DFT results

Task: estimate the r2SCAN result for TlCu3Ti2S5 in P-6m2 (remark: the magnetic order is undecided).
Answer: max. atomic moment 0.85 μ_B, spontaneous magnetization 0.13 T, absolute DOS spin polarization at E_F 58 % and energy of the lowest non-ferromagnetic order relative to the ferromagnetic state 1 meV per magnetic atom

Q: What does r2SCAN give for CrFeNi2 in P4/mmm?
A: The max. atomic moment is 2.89 μ_B, the spontaneous magnetization is 0.03 T, the absolute DOS spin polarization at E_F is 84 % and the energy of the lowest non-ferromagnetic order relative to the ferromagnetic state is -381 meV per magnetic atom.

Task: estimate the r2SCAN+rVV10 result for LaMnFeCrN4 in Pmm2.
Answer: max. atomic moment 3.11 μ_B, spontaneous magnetization 0.00 T, absolute DOS spin polarization at E_F 0.00 % and energy of the lowest non-ferromagnetic order relative to the ferromagnetic state -99 meV per magnetic atom

Task: estimate the HSE06 result for NiGe2O5 in P-1.
Answer: max. atomic moment 1.71 μ_B, spontaneous magnetization 0.00 T and energy of the lowest non-ferromagnetic order relative to the ferromagnetic state -2 meV per magnetic atom

Q: What does r2SCAN give for Cu2BeO4 in Fd-3m?
A: The max. atomic moment is 1.03 μ_B, the spontaneous magnetization is 0.77 T and the energy of the lowest non-ferromagnetic order relative to the ferromagnetic state is 3 meV per magnetic atom.

Q: What does r2SCAN give for Fe2BP in P21?
A: The max. atomic moment is 1.72 μ_B, the spontaneous magnetization is 0.00 T, the absolute DOS spin polarization at E_F is 0.00 % and the energy of the lowest non-ferromagnetic order relative to the ferromagnetic state is -8 meV per magnetic atom.

Q: What does r2SCAN give for La3Th4Ga3 in P4bm (remark: the magnetic order is undecided)?
A: The max. atomic moment is 0.29 μ_B, the spontaneous magnetization is 0.01 T, the absolute DOS spin polarization at E_F is 1 % and the energy of the lowest non-ferromagnetic order relative to the ferromagnetic state is 0.0 meV per magnetic atom.

Task: estimate the r2SCAN result for AgMg2F6 in P42/mnm.
Answer: max. atomic moment 0.60 μ_B, spontaneous magnetization 0.00 T and energy of the lowest non-ferromagnetic order relative to the ferromagnetic state -13 meV per magnetic atom

Task: estimate the r2SCAN result for LiSc2Cr3O6(CO3)2 in P-1 (remark: the magnetic order is undecided).
Answer: max. atomic moment 2.34 μ_B, spontaneous magnetization 0.00 T and energy of the lowest non-ferromagnetic order relative to the ferromagnetic state -115 meV per magnetic atom

Q: What does r2SCAN+rVV10 give for TlCrTe2 in Fd-3m?
A: The max. atomic moment is 3.42 μ_B, the spontaneous magnetization is 0.33 T, the absolute DOS spin polarization at E_F is 64 % and the energy of the lowest non-ferromagnetic order relative to the ferromagnetic state is 14 meV per magnetic atom.

Q: What does r2SCAN+U give for NiScO2 in R-3m?
A: The max. atomic moment is 0.95 μ_B, the spontaneous magnetization is 0.00 T and the energy of the lowest non-ferromagnetic order relative to the ferromagnetic state is -9 meV per magnetic atom.

Task: estimate the r2SCAN+rVV10 result for Cu(OH)Br in P41212.
Answer: max. atomic moment 0.61 μ_B, spontaneous magnetization 0.00 T and energy of the lowest non-ferromagnetic order relative to the ferromagnetic state -6 meV per magnetic atom

Task: estimate the r2SCAN+rVV10 result for CoRu2S6 in Pca21 (remark: the magnetic order is undecided).
Answer: max. atomic moment 1.08 μ_B, spontaneous magnetization 0.09 T, absolute DOS spin polarization at E_F 94 % and energy of the lowest non-ferromagnetic order relative to the ferromagnetic state 0.0 meV per magnetic atom

Task: estimate the r2SCAN result for TiCo2Pt in Fm-3m.
Answer: max. atomic moment 1.83 μ_B, spontaneous magnetization 0.61 T and absolute DOS spin polarization at E_F 26 %

Task: estimate the r2SCAN result for Ni2AlZr2N5 in Pc (remark: the magnetic order is undecided).
Answer: max. atomic moment 1.47 μ_B, spontaneous magnetization 0.11 T and energy of the lowest non-ferromagnetic order relative to the ferromagnetic state -173 meV per magnetic atom

Task: estimate the r2SCAN+rVV10 result for NiAuO2(NO3) in P-1.
Answer: max. atomic moment 1.63 μ_B, spontaneous magnetization 0.00 T and energy of the lowest non-ferromagnetic order relative to the ferromagnetic state -5 meV per magnetic atom